Ca2TiO4 (Pnma), (120) surface by r2SCAN => surface energy 1.12 J/m²
CrTcSbO₆ (No. 113) by r²SCAN+U => energy of formation -1.91 eV per atom
VMo2N3 (P63/mmc) by r2SCAN => bulk modulus 323 GPa
K₂Pb₂Ge₂O₉ (No. 63) by r²SCAN, harmonic => lowest optical phonon at Γ (negative if imaginary) by r2SCAN 28 cm⁻¹, highest phonon at Γ without the LO shift by r2SCAN 864 cm⁻¹, lowest phonon among the waves that double the cell (negative if imaginary) by r2SCAN 12 cm⁻¹, most imaginary phonon (negative, or 0 if there is none) by r2SCAN 0 cm⁻¹, top of the phonon spectrum by r2SCAN 864 cm⁻¹, mean phonon frequency by r2SCAN 323 cm⁻¹
ZrH (R-3m) by r2SCAN => density 5.75 g/cm³, energy above competing phases 89 meV/atom, cohesive energy 4.41 eV/atom, states at Fermi level 0.60 per eV per atom
Cs₂Be₂PtSe₄ (No. 12) by r2SCAN => density 5.68 g/cm³, cohesive energy 3.77 eV/atom
cotunnite-type SrH2 (Pnma) by HSE06 => energy of formation -0.60 eV per atom [measured: formation enthalpy = -42.3 kcal/mol (distorted PbCl2 type)]
Fe₂Ga₅ (No. 139) by r2SCAN => volume 15.7 Å³ per atom